Calculated properties

At the r2SCAN+rVV10 level, Y4PdTe2Se [P2/m, monoclinic] shows an optical absorption per unit volume of a small spherical particle in water between 400 and 700 nm of 15 μm²/μm³ and an optical absorption per unit volume of a small spherical particle in water between 700 and 1350 nm of 14 μm²/μm³.
At the r2SCAN level, intermetallic HfPt7 [I4/mmm, tetragonal] shows a plasma energy of 3.99 eV, an rms Fermi velocity ⟨v_F²⟩^(1/2) of 3.19 ×10⁵ m/s, a product of electrical resistivity ρ and carrier mean free path λ of 12.3 ×10⁻¹⁶ Ω m², a lowest plasma frequency ωp of 2.66 eV, a maximum plasma frequency of 4.51 eV and a ρ0λ along the best axis of 10.1 ×10⁻¹⁶ Ω m².
According to r2SCAN, K4Cu4OCl10 [C2/c] has a mh* along c of 7.7 m_e.
At the r2SCAN level, Zr2Cu2Si3 (zirconium copper silicide) [Cmcm, orthorhombic] shows an average atomic basin volume of zirconium from Bader analysis of 14.2 Å3, an average atomic basin volume of copper from Bader analysis of 13.2 Å3 and an average atomic basin volume of silicon from Bader analysis of 17.2 Å3.